HSE run on B2In3N5 (space group No. 160) finished: calculated band gap = 1.38 eV
SevenNet-l3i5 (machine-learned potential) run on AlGaIn2Se6 (space group No. 146) finished: bulk modulus = 60 GPa
MEAM (force field) run on 21R-carborundum (space group No. 160), +1.6% biaxial strain parallel to (10-10), zero out-of-plane strain finished: energy relative to the unstrained cell = 8.923 meV/atom, mean in-plane stress, positive in tension = 8.360 GPa
r²SCAN run on HIV (space group No. 194), under an applied pressure of 2 GPa finished: density of states within about 0.2 eV of the Fermi level = 0.818 states/eV per atom, spin polarisation near the Fermi level = 100 %, largest spin moment on one atom = 2.602 μB
GGA-PBEsol run on Lu2O6ScY (space group No. 155) finished: density = 7.287 g/cm³, mean distance to the nearest neighbour = 2.076 Å
r²SCAN run on tin(II) sulfide, 2D form finished: calculated band gap = 1.90 eV
GGA-PBE run on Fe7Pd (space group No. 65), [100] axis strained uniaxially by +2% finished: density of states within about 0.2 eV of the Fermi level = 0.939 states/eV per atom, spin polarisation near the Fermi level = -0.52 %, largest spin moment on one atom = 2.697 μB, energy relative to the unstrained cell = 1.108 meV/atom, uniaxial stress, positive in tension = 1.237 GPa
LDA run on HfS4Sn, 2D form finished: calculated smallest direct gap = 0.922 eV
r²SCAN run on AgS4Ta2, 2D form finished: work function = 5.77 eV
GGA-PBE run on NiSi2 (space group Fm-3m), +1.5% biaxial strain in the (001) plane finished: lowest optical phonon at the zone centre (negative if imaginary) = 288.4 cm⁻¹
PBE0@PBE run on germanium(II) sulfide, 2D form, ε_biax = +2.4% in plane finished: ionization energy = 5.94 eV
GGA-PBEsol run on sodium thioantimonate(III) (space group No. 161) finished: volume = 22.3 Å³/atom
GW (G0W0 from LDA) run on ordered Hf0.5Zr0.5O2 (space group No. 115), +3% axial strain along [001] at fixed cross-section finished: calculated smallest direct gap = 6.177 eV
rev-vdW-DF2 run on ReS2Se2Sn (space group No. 156) finished: calculated band gap = 0.00 eV
GGA-PBE run on AlGaN3Sc (space group No. 156) finished: mean electron effective mass = 0.47 m_e
GGA-PBEsol run on Al5InN6 (space group No. 156), [0001]–[11-20] shear strain: +5.4% finished: hole mass (harmonic mean over directions) = 0.859 m_e, energy relative to the unstrained cell = 8.770 meV/atom, shear stress = 4.608 GPa